Compound & Symmetry & Case & Theory & Theoretical band gap [eV] \\
\hline
SbInSeTe2 & R3m & 2D slab, thickness 1 layer & GLLB-SC & 1.04 \\